Calculated properties

[HSE06 on r²SCAN geometries] amorphous indium-zinc oxide (1:1 In:Zn), Zn atom (bonded to 4 O at 1.92 to 2.10 Å), defect-free quenched configuration #1 (remark: such values missed their lab check; a learned potential made the glass): nuclear quadrupole coupling constant C_Q of ⁶⁷Zn = -21.0 MHz
[LAK on r²SCAN geometries] non-crystalline InGaZnO4 formed by cooling at 270 kelvin per picosecond, Zn atom (bonded to 4 O; 3.00 Å from the defect) at an O vacancy holding two H (charge 0; as two H on metals; the missing O was bonded to 2 In and 1 Ga; nearest metals Ga at 1.8 Å, In at 2.3 Å, Zn at 2.8 Å, In at 2.9 Å and Zn at 3.5 Å) (remark: such values missed their lab check; a learned potential made the glass; includes a lasting rearrangement of the glass): nuclear quadrupole coupling constant C_Q of ⁶⁷Zn = -19.6 MHz